Calculated properties

| Crystal | System | Method | Remark | Result |
|---|---|---|---|---|
| amorphous Ga-Zn oxide (Ga:Zn = 1:2) | Zn atom (bonded to 4 O; 2.95 Å from the defect) at interstitial H (charge -1; as a hydroxyl; nearest metals Ga at 2.3 Å, Zn at 2.4 Å, Ga at 2.7 Å, Ga at 2.8 Å and Zn at 2.9 Å) | HSE06 on r2SCAN geometries | such values missed their lab check; a learned potential made the glass; metals trap two of the electrons, and in HSE06 such forms are almost never as stable as charge +1 | ⁶⁷Zn quadrupole coupling constant (C_Q) -19.4 MHz |
| amorphous In-Zn oxide (In:Zn = 1:2) | Zn atom (bonded to 5 O; 2.15 Å from the defect) at an O vacancy (charge 0; the missing O was bonded to 2 In and 3 Zn; nearest metals Zn at 2.0 Å, In at 2.0 Å, Zn at 2.1 Å, In at 2.2 Å and Zn at 2.5 Å) | HSE06 on r2SCAN geometries | such values missed their lab check; a learned potential made the glass; it may ionize in a larger cell | ⁶⁷Zn quadrupole coupling constant (C_Q) -15.9 MHz |
| a-In–Ga–Zn–O with cation ratio In:Ga:Zn = 1:1:4 | Zn atom (bonded to 5 O at 1.98 to 2.25 Å), non-defective cell, melt-quench realization 4 | LAK on r2SCAN geometries | such values missed their lab check; a learned potential made the glass | ⁶⁷Zn quadrupole coupling constant (C_Q) 30.2 MHz |
| amorphous In-Zn oxide (In:Zn = 1:3) | Zn atom (bonded to 4 O at 1.97 to 2.08 Å), defect-free, quenched sample 2 | r2SCAN with semicore states | such values missed their lab check; a learned potential made the glass | ⁶⁷Zn quadrupole coupling constant (C_Q) 15.0 MHz |
| glassy InGaZnO4 | Zn atom (bonded to 4 O; 3.47 Å from the defect) at an O vacancy holding one H (charge -1; as H on metal; the missing O was bonded to 1 In, 1 Ga and 2 Zn; nearest metals Ga at 2.0 Å, In at 2.1 Å, Zn at 2.3 Å, Zn at 2.4 Å and In at 3.6 Å) | r2SCAN | such values missed their lab check; a learned potential made the glass; it may ionize in a larger cell; metals trap two of the electrons, and in HSE06 such forms are almost never as stable as charge +1 | ⁶⁷Zn quadrupole coupling constant (C_Q) -21.6 MHz; EFG asymmetry parameter η 0.37 |
| amorphous In-Zn oxide (In:Zn = 1:5) | Zn atom (bonded to 4 O; 2.58 Å from the defect) at interstitial H (charge -1; as a hydroxyl; nearest metals Zn at 2.4 Å, Zn at 2.4 Å, Zn at 2.6 Å, Zn at 2.8 Å and Zn at 2.9 Å) | r2SCAN | such values missed their lab check; a learned potential made the glass; it may ionize in a larger cell; metals trap two of the electrons, and in HSE06 such forms are almost never as stable as charge +1; includes a lasting rearrangement of the glass | ⁶⁷Zn quadrupole coupling constant (C_Q) 24.9 MHz; EFG asymmetry parameter η 0.62 |
| amorphous gallium zinc oxide with an atomic Ga:Zn ratio of 1:5 | Zn atom (bonded to 4 O; 2.78 Å from the defect) at interstitial H (charge -1; as H on metal; nearest metals Zn at 1.6 Å, Zn at 1.7 Å, Zn at 2.2 Å, Zn at 2.8 Å and Zn at 3.2 Å) | r2SCAN | such values missed their lab check; a learned potential made the glass; usually not the lowest form at this charge; includes a lasting rearrangement of the glass; the sign means little, as η is near 1 | ⁶⁷Zn quadrupole coupling constant (C_Q) 21.0 MHz; EFG asymmetry parameter η 0.90 |
| a-In–Ga–Zn–O with cation ratio In:Ga:Zn = 1:3:2 | Zn atom (neighbours O at 1.96, 1.98 and 2.06 Å; H at 1.67 Å; nearest metal In at 2.92 Å; 1.67 Å from the defect) at interstitial H (charge -1; as H on metal; nearest metals Zn at 1.7 Å, In at 1.8 Å, Ga at 2.8 Å, In at 3.2 Å and Zn at 3.2 Å) | LAK on r2SCAN geometries | such values missed their lab check; a learned potential made the glass; the structure isn't a minimum in HSE06; usually not the lowest form at this charge | ⁶⁷Zn quadrupole coupling constant (C_Q) 20.2 MHz; EFG asymmetry parameter η 0.31 |
| amorphous In-Ga-Zn oxide (In:Ga:Zn = 5:1:6) | Zn atom (bonded to 4 O; 3.28 Å from the defect) at interstitial H (charge -1; as H on metal; nearest metals In at 1.9 Å, Zn at 1.9 Å, Zn at 2.4 Å, In at 2.5 Å and Ga at 3.2 Å) | r2SCAN | such values missed their lab check; a learned potential made the glass; usually not the lowest form at this charge | ⁶⁷Zn quadrupole coupling constant (C_Q) 24.9 MHz; EFG asymmetry parameter η 0.82 |
| amorphous In-Ga-Zn oxide (In:Ga:Zn = 3:1:1) | Zn atom (bonded to 4 O; 2.80 Å from the defect) at interstitial H (charge -1; as a hydroxyl; nearest metals Ga at 2.4 Å, Zn at 2.7 Å, Ga at 2.8 Å, Zn at 2.8 Å and Zn at 3.0 Å) | LAK on r2SCAN geometries | such values missed their lab check; a learned potential made the glass; it may ionize in a larger cell; metals trap two of the electrons, and in HSE06 such forms are almost never as stable as charge +1; includes a lasting rearrangement of the glass | ⁶⁷Zn quadrupole coupling constant (C_Q) -26.3 MHz |
| amorphous In-Zn oxide (In:Zn = 1:1) | Zn atom (bonded to 4 O; 3.48 Å from the defect) at an O vacancy holding two H (charge 0; as two H on metals; the missing O was bonded to 4 In; nearest metals In at 2.1 Å, In at 2.1 Å, In at 2.3 Å, In at 2.5 Å and In at 3.5 Å) | LAK on r2SCAN geometries | such values missed their lab check; a learned potential made the glass; includes a lasting rearrangement of the glass | ⁶⁷Zn quadrupole coupling constant (C_Q) 20.1 MHz |
| amorphous indium zinc oxide with an atomic In:Zn ratio of 2:1 | Zn atom (bonded to 4 O at 1.88 to 2.02 Å), non-defective cell, melt-quench realization 2 | HSE06 on r2SCAN geometries | such values missed their lab check; a learned potential made the glass | ⁶⁷Zn quadrupole coupling constant (C_Q) 18.9 MHz |
| a-In–Ga–Zn–O with cation ratio In:Ga:Zn = 1:1:2 | Zn atom (bonded to 4 O at 1.95 to 2.17 Å), non-defective cell, melt-quench realization 4 | HSE06 on r2SCAN geometries | such values missed their lab check; a learned potential made the glass | ⁶⁷Zn quadrupole coupling constant (C_Q) 24.3 MHz |
| a-In–Ga–Zn–O with cation ratio In:Ga:Zn = 4:2:3 | Zn atom (bonded to 4 O; 3.30 Å from the defect) at an O vacancy holding one H (charge -1; as H on metal; the missing O was bonded to 3 In; nearest metals In at 1.4 Å, In at 2.1 Å, In at 2.3 Å, Zn at 2.9 Å and Zn at 3.3 Å) | LAK on r2SCAN geometries | such values missed their lab check; a learned potential made the glass; it may ionize in a larger cell; metals trap two of the electrons, and in HSE06 such forms are almost never as stable as charge +1 | ⁶⁷Zn quadrupole coupling constant (C_Q) 26.3 MHz |
| amorphous gallium zinc oxide with an atomic Ga:Zn ratio of 1:1 | Zn atom (bonded to 5 O at 1.99 to 2.35 Å), non-defective cell, melt-quench realization 1 | LAK on r2SCAN geometries | such values missed their lab check; a learned potential made the glass | ⁶⁷Zn quadrupole coupling constant (C_Q) -15.3 MHz |
| amorphous In-Ga-Zn oxide (In:Ga:Zn = 1:3:6) | Zn atom (bonded to 5 O; 3.75 Å from the defect) at an O vacancy holding two H (charge +2; as one H on metal and a hydroxyl; the missing O was bonded to 1 Ga and 3 Zn; nearest metals Ga at 1.7 Å, Zn at 2.0 Å, Zn at 2.1 Å, Zn at 2.4 Å and Ga at 3.3 Å) | LAK on r2SCAN geometries | such values missed their lab check; a learned potential made the glass; includes a lasting rearrangement of the glass | ⁶⁷Zn quadrupole coupling constant (C_Q) 24.2 MHz |
| amorphous gallium zinc oxide with an atomic Ga:Zn ratio of 2:1 | Zn atom (neighbours O at 1.92, 1.98 and 2.08 Å; H at 1.75 Å; nearest metal Zn at 2.95 Å; 1.75 Å from the defect) at an O vacancy holding one H (charge -1; as H on metal; the missing O was bonded to 2 Ga and 2 Zn; nearest metals Ga at 1.1 Å, Ga at 1.7 Å, Zn at 2.5 Å, Ga at 3.2 Å and Zn at 3.4 Å) | HSE06 on r2SCAN geometries | such values missed their lab check; a learned potential made the glass; metals trap two of the electrons, and in HSE06 such forms are almost never as stable as charge +1; includes a lasting rearrangement of the glass | ⁶⁷Zn quadrupole coupling constant (C_Q) -21.7 MHz; EFG asymmetry parameter η 0.78 |
| a-In–Ga–Zn–O with cation ratio In:Ga:Zn = 3:1:2 | Zn atom (bonded to 5 O at 1.95 to 2.23 Å), non-defective cell, melt-quench realization 7 | HSE06 on r2SCAN geometries | such values missed their lab check; a learned potential made the glass | ⁶⁷Zn quadrupole coupling constant (C_Q) 25.8 MHz |